When Al₄CuTi (P4/nmm, #129) is calculated with DFT (PBE), the unit-cell edge length a is 4.038 angstrom, the c-axis length is 13.46 angstrom, the calculated density is 3.320 g cm⁻³, the average nearest-neighbour interatomic distance is 2.589 angstrom and the shortest interatomic distance d_min is 2.482 angstrom.

Measurements on Ni3Sb (Pmmn) find a formation enthalpy of -75.3 kJ/mol (δ). We ran MACE-MPA-0 (machine-learned potential) on δ-Ni₃Sb and found that its E_f is -0.15 eV/atom.

When ordered TiGa₀.₅Al₀.₅ (Pmmm, #47) is calculated with MACE-MPA-0 (machine-learned potential), the volume is 15.9 Å³ per atom.

We ran DFT-LDA on ordered W₀.₂₅Mo₀.₇₅S₂ (Pm, #6) and found that its volume is 17.1 Å³ per atom.

We ran DFT (PBEsol) on CuYLaO₄ (I4mm, #107) and found that its unit-cell edge length a is 3.891 angstrom and its c-axis length is 12.06 angstrom.

We ran DFT (PBE) on CoRh(101̄0) surface (P6₃/mmc, #194) (4.6-Å-thick slab) and found that its density of states within about 0.2 eV of the Fermi energy is 1.363 states/eV per atom, its spin polarisation of the electronic states near the Fermi level is -30.54 % and its maximum spin magnetic moment on a single atom is 1.927 μB.

When Ni₃Pd₂(001) surface (C2/m, #12) (16.4-Å-thick slab) is calculated with DFT (PBEsol) (remark: doubtful: it includes the strain energy of another functional's geometry), the surface energy is 2.44 J/m^2.

When PdTeSe(112̄0) surface (P3m1, #156) (3.9-Å-thick slab) is calculated with DFT (PBEsol), the electron affinity is 4.12 eV.

When W₂TaCN₂ (Amm2, #38) is calculated with DFT (PBE), the density of states within about 0.2 eV of the Fermi energy is 0.333 states/eV per atom, the Hill shear modulus is 234.0 GPa, the Young's modulus (Voigt–Reuss–Hill average) is 578.5 GPa, the VRH Poisson's ratio is 0.236, the longitudinal sound speed in the polycrystalline material is 6.644 km s⁻¹ and the aggregate shear-wave velocity V_S is 3.905 km s⁻¹.

We ran HSE06 hybrid DFT on a Ge_Sb center (next to 1 Ga and 3 In) in Ga₃In₂As₃Sb₂ (P1, #1) (1 in every 6 substituted) (remark: doubtful) and found that its total spin moment m_s of the cell is 0.007 μB and its maximum spin magnetic moment on a single atom is 0.000 μB.

We ran DFT (PBE) on P substituting for O (site 1 of 2) in SnSiO4 (C2221) (6.25% P) and found that its total spin moment m_s of the cell is 1 μB and its maximum spin magnetic moment on a single atom is 0.929 μB.

When CaSrAsBr (P4/mmm, #123) is calculated with DFT (PBEsol) (remark: doubtful), the elastic stiffness constant C44 is 15.13 GPa, the VRH Poisson's ratio is 0.259, the longitudinal sound speed in the polycrystalline material is 4.175 km s⁻¹, the aggregate shear-wave velocity V_S is 2.382 km s⁻¹ and the Debye temperature derived from elastic moduli is 258.2 K.